{"formula": "NbVO₅", "sg": "Pnma, #62", "case": "Hf-for-Nb substitution, site fraction 1/4", "xc": "SCAN+rVV10", "remark": "doubtful", "total spin magnetic moment of the cell [Bohr magnetons]": 0.500, "max. atomic spin moment ms [Bohr magnetons]": 0.251}
{"formula": "Zr2IrCo", "sg": "Cmcm", "xc": "BEEF-vdW", "calculated band gap [eV]": 0.0}
{"formula": "PtAuAg₂", "sg": "R-3m, #166", "case": "(11-20) face, film thickness 8.4 Å", "xc": "TM", "calculated band gap [eV]": 0.0}
{"formula": "Sr₂TiRuO₆", "sg": "Fm-3m, #225", "xc": "PBEsol+DMFT", "highest long-lived on-site d-electron moment in the paramagnetic (PM) phase [Bohr magnetons]": 1.535, "maximum instantaneous local moment of a d shell [Bohr magnetons]": 1.980}
{"formula": "Nb₅Mo₄Fe", "sg": "P4/mmm, #123", "case": "(110) face, film thickness 9.0 Å", "xc": "PBEsol", "electron work function [eV]": 4.5}
{"formula": "Os2B3", "sg": "P63/mmc", "case": "(10-10) surface, 10.1 Å film", "xc": "BEEF-vdW", "E_surf [J m-2]": 2.7}
{"formula": "LaSc₂O₄", "sg": "Fd-3m, #227", "case": "neutral antisite Sc on the La sublattice, 56-atom simulation cell, with respect to the elemental phases", "xc": "r2SCAN", "E_f [eV]": 0.0}
{"formula": "TaPtTe5", "sg": "Cmcm", "case": "neutral H interstitial, 42-atom cell", "xc": "r²SCAN+rVV10", "average DOS within approximately ±0.4 eV of the Fermi level [states/eV per atom]": 0.250}
{"formula": "SrPd₄In", "sg": "F-43m, #216", "case": "Cu-for-Pd substitution, site fraction 1/16", "xc": "PET-OMat-S (machine-learned potential)", "ΔE_sub [eV]": 0.3}
{"formula": "ZrGeO4", "sg": "I41/a", "case": "Pd substituting for Ge, 1 in 4", "xc": "r2SCAN", "calculated E_LUMO − E_HOMO [eV]": 1.607}
{"formula": "CaAu₂GaGe", "sg": "P4/nmm, #129", "case": "neutral antisite Au on the Ca sublattice, 30 atoms per supercell", "xc": "r2SCAN", "average DOS within approximately ±0.4 eV of the Fermi level [states/eV per atom]": 0.390}
{"formula": "NbMo4", "case": "(010) film, about 9 Å thick ({110} on the underlying cubic axes)", "xc": "HSE06", "average DOS within approximately ±0.2 eV of the Fermi level [states/eV per atom]": 0.679}
{"formula": "W₂Mo₁₃", "sg": "P-1, #2", "case": "(001) face, film thickness 12.8 Å", "xc": "PBEsol", "remark": "doubtful: a label or description may not fit the structure that was computed", "electron work function [eV]": 4.0}
{"formula": "Ta₃TiC₃Si", "sg": "Cm, #8", "case": "(010) face, film thickness 4.6 Å", "xc": "HSE06", "calculated band gap [eV]": 0.0}
{"formula": "Nb₃W", "sg": "P4/mmm, #123", "xc": "PBEsol", "V/N [Å3/atom]": 17}
{"formula": "Sr₂AuZn₄Sn₃", "sg": "C222, #21", "xc": "r2SCAN", "average DOS within approximately ±0.4 eV of the Fermi level [states/eV per atom]": 0.305}